CaRu2B2 in Fddd; r²SCAN; theoretical density: 6.06 g/cm³; cohesive energy (E_coh): 5.81 eV atom⁻¹; density of states at the Fermi energy: 0.506 per eV per atom
NaInSn2 in C2221; r²SCAN; theoretical density: 5.16 g/cm³; cohesive energy (E_coh): 2.69 eV atom⁻¹
Pr3CBr5 in P-1; r²SCAN+rVV10; theoretical density: 4.98 g/cm³; energy relative to competing phases: -5 meV atom⁻¹
D022 MoNi3 in I4/mmm; GGA-PBE; theoretical density: 9.48 g/cm³; energy relative to competing phases: 27 meV atom⁻¹; cohesive energy (E_coh): 5.22 eV atom⁻¹; density of states at the Fermi energy: 0.83 per eV per atom
CeCo2B6 in Immm; GGA-PBE; theoretical density: 6.62 g/cm³; cohesive energy (E_coh): 6.27 eV atom⁻¹; density of states at the Fermi energy: 0.75 per eV per atom
SrSnCl4 in Pmc21; r²SCAN+rVV10; theoretical density: 3.79 g/cm³; energy relative to competing phases: 12 meV atom⁻¹; cohesive energy (E_coh): 3.84 eV atom⁻¹
La2TaN3S in P4/nmm; GGA-PBE; theoretical density: 7.54 g/cm³; energy relative to competing phases: -75 meV atom⁻¹; cohesive energy (E_coh): 6.69 eV atom⁻¹
Cs2AuTaSe4 in Fddd; GGA-PBE; theoretical density: 5.44 g/cm³; energy relative to competing phases: -28 meV atom⁻¹; cohesive energy (E_coh): 3.84 eV atom⁻¹